According to PET-OMAD-S (machine-learned potential), Au₅Ag (#65) (+0.5% uniaxial deformation along [010]) has an energy relative to the unstrained cell of 0.069 meV/atom and a uniaxial stress, positive in tension of 0.257 GPa.

According to r²SCAN+rVV10, NbCrC₂ (#123) has a density of states within about 0.4 eV of the Fermi level of 0.325 states/eV per atom, a spin polarisation near the Fermi level of 38.08 %, a largest spin moment on one atom of 2.386 μB and an energy of mixing from NbC and CrC in the Fm-3m structure of 40.69 meV/atom.

At the r2SCAN level, Rb4H4TeS3 (Cm) shows a formation energy of -0.71 eV/atom.

According to r2SCAN, Cs₂RbRhCl₆ (#225) (strained +4.5% in shear between [110] and [001]) has an energy relative to the unstrained cell of 0.880 meV/atom and a shear stress of 0.195 GPa.

At the PBEsol level, Ga2AlN3 (P3m1) (remark: without LO-TO splitting) shows a highest zone-center phonon frequency of 746 cm-1.

At the HSE06 level, BaAg₂Se₂ (#164) (using the SrAg₂Se₂ cell parameters) shows a computed smallest direct gap of 1.701 eV.

At the PBEsol level, BeCdZn₂Se₄ (#25) shows a volume of 22.2 Å³/atom.

According to r2SCAN, Nb₂VAu₉ (#164) has a lattice constant a of 5.857 Å, a density of 15.64 g/cm³ and a mean distance to the nearest neighbour of 2.912 Å.

According to PBEsol, KICl2 (R-3m) has an elastic constant C13 of 7.11 GPa, an elastic constant C33 of 12.53 GPa, an elastic constant C44 of 7.36 GPa, a Poisson's ratio (Hill average) of 0.356, a longitudinal speed of sound in a polycrystal of 2.238 km/s and a transverse speed of sound in a polycrystal of 1.058 km/s.

According to HSE06+D3, GaBrI2 (P-1) (at 2 GPa) has a lattice constant a of 6.750 Å, a lattice constant b of 7.124 Å, a lattice constant c of 7.550 Å, a density of 4.873 g/cm³, a mean distance to the nearest neighbour of 2.414 Å and a shortest distance from Br to its first shell of neighbours of 2.284 Å.

According to r2SCAN, InAlTe2 (I4/mcm) has a formation energy of -0.47 eV/atom.

At the PBEsol level, TaVN₂ (#51) shows a bulk modulus of 340 GPa.

According to vdW-DF2, TlGa₄AlSb₆ (#156) has a volume of 34.6 Å³/atom.

According to r2SCAN, BaAg₂TiF₈ (#10) ((100) in-plane biaxial strain of -1.5%) has a lowest optical phonon at the zone centre (negative if imaginary) of 42.73 cm⁻¹, a mean electronic relative permittivity of 2.799 and a long-wavelength refractive index (mean over directions) of 1.673.

According to MACE-MPA-0 (machine-learned potential), TiNbAu (P4/nmm) (+2.4% uniaxial strain along [100]) has an energy relative to the unstrained cell of 3.449 meV/atom and a uniaxial stress, positive in tension of 2.638 GPa.

According to HISS+SOC, BeTe (#136) has a computed smallest direct gap of 2.863 eV. In experiments on BeTe (F-43m), the smallest direct gap is 4.1 eV (298 K).

According to PBEsol, SrI2 (P-62m) (on the lattice of BaI2) has a lowest optical phonon at the zone centre (negative if imaginary) of -25.99 cm⁻¹, a mean electronic relative permittivity of 4.511, a long-wavelength refractive index (mean over directions) of 2.124 and a birefringence (extraordinary less ordinary index) of -0.025. When SrI2 (Pbca) is measured, the refractive index is 2.05 (at 435 nm, Eu-doped scintillator, at emission maximum).

According to r2SCAN, BaIr₂P₂ (#139) has a resistivity times mean free path, ρλ (along c) of 15.83 10⁻¹⁶ Ω m².

According to r2SCAN, Ag2RaSiS4 (I-42m) has a lowest optical phonon at the zone centre (negative if imaginary) of 17.68 cm⁻¹, a mean electronic relative permittivity of 5.551, a long-wavelength refractive index (mean over directions) of 2.356 and a birefringence (extraordinary less ordinary index) of -0.168.

According to r²SCAN+D3(BJ), tellurantimony (Sb₂Te₃) (-0.8% uniaxial deformation along [1-100]) has a mean transverse strain of 0.266 %.

At the MACE-MPA-0 (machine-learned potential) level, Sc₂HfNbGe₂ (#115) shows a bulk modulus of 99 GPa.

According to PBEsol, MgIrAgAl (F-43m) has a computed band gap of 0.00 eV.

At the HSE06 level, ordered Sc₀.₅In₀.₅N (#59) shows a computed band gap of 2.91 eV.

According to r2SCAN, NbTiSi (I4/mmm) (remark: without LO-TO splitting) has a highest zone-center phonon frequency of 401 cm-1.